## near-interface As dangling bond back-bonded to one Al, one Ga and one In in Al2O3/As-terminated In0.5Ga0.5As(001), 1.1 Å into the In0.5Ga0.5As from interface 1, the upper As-terminated (001) face of In0.5Ga0.5As against Al2O3, total charge -1, reaction: As-H + H in a bond of the channel → bare As + H2
HSE06 + transition-state theory with a kT/h prefactor results
remark: one path at one site in one model; the bonds that change differ from those named; the H2 is bound to the site; not checked against measurements
log₁₀ of the forward reaction rate (s⁻¹) including zero-point energy at 125 °C: -2.2
log₁₀ of the forward reaction rate (s⁻¹) including zero-point energy at 400 °C: 4.2

## vacant O site near the interface of (001)-oriented monoclinic HfO2 on amorphous SiO2, 2.5 Å into the monoclinic HfO2 from interface 1, total charge +1, reaction: H in the O vacancy → the vacancy + H on a nearby anion
r2SCAN + transition-state theory with a kT/h prefactor results
remark: one path at one site in one model; not checked against measurements
log₁₀ of the forward reaction rate (s⁻¹) including zero-point energy at 125 °C: -26.5
log₁₀ of the forward reaction rate (s⁻¹) including zero-point energy at 400 °C: -10.2
log10(k_reverse [s⁻¹]) at 125 °C, incl. ZPE: 4.2
log10(k_reverse [s⁻¹]) at 400 °C, incl. ZPE: 8.0

## a C dangling bond (backed by three Si, a C adatom over a second-layer C) near the interface of SiO2 on the polar faces of 4H-SiC, 0.5 Å into the amorphous SiO2 from interface 1, the Si face, (0001), of 4H-SiC against SiO2, total charge 0, reaction: C• + H2 → C-H + H
r2SCAN+rVV10 + transition-state theory with a kT/h prefactor results
remark: one path at one site in one model; the released atom ends up bonded, not free; the same calculation in HSE06 missed its lab check
log₁₀ of the forward reaction rate (s⁻¹) including zero-point energy at 125 °C: 7.0
log₁₀ of the forward reaction rate (s⁻¹) including zero-point energy at 400 °C: 9.6
log10(k_reverse [s⁻¹]) at 125 °C, incl. ZPE: -18.2
log10(k_reverse [s⁻¹]) at 400 °C, incl. ZPE: -5.3

## an O vacancy near the interface of amorphous HfO2 on amorphous InGaZnO4, 1.9 Å into the amorphous HfO2 from interface 1, total charge +2, reaction: H in the O vacancy + H on a nearby anion → the vacancy + H2
HISS + transition-state theory with a kT/h prefactor results
remark: one path at one site in one model; the reactants have a lower arrangement; not checked against measurements
log₁₀ of the forward reaction rate (s⁻¹) including zero-point energy at 125 °C: 7.1
log₁₀ of the forward reaction rate (s⁻¹) including zero-point energy at 400 °C: 9.7